crystal & symmetry & case & theory & remark & result \\
\hline
Ba2Zn4Bi3P & C222 & +1.5% biaxial strain in the (001) plane & r2SCAN & doubtful & density of states within about 0.2 eV of the Fermi level 0.234 states/eV per atom; energy relative to the unstrained cell 3.677 meV/atom \\
Cd1 Pb1 Se2 Te2 Zn2 & Cm & - & HISS & - & mean electron mass 0.46 m_e \\
S2 Sb2 Te1 & C2/m & - & PET-OMat-S (machine-learned potential) & doubtful: it includes the strain energy of another functional's geometry & energy of formation -0.12 eV/atom \\
Hf2Ge & I4/mcm & -1% uniaxial strain along [110] & optB88-vdW & - & volume 19.5 Å³/atom \\
As1 In3 P2 & P3m1 & - & HSE06 & - & computed smallest direct gap 1.016 eV \\
Lu1 N2 Sc1 & P3m1 & - & PBEsol & without LO-TO splitting & top optical phonon 614 cm-1 \\
Mg1 O1 Y3 & Pmmm & - & HSE06 & - & bulk modulus 61 GPa \\
Ta2RuRh & Fm-3m & - & SCAN & - & energy of formation -0.28 eV/atom \\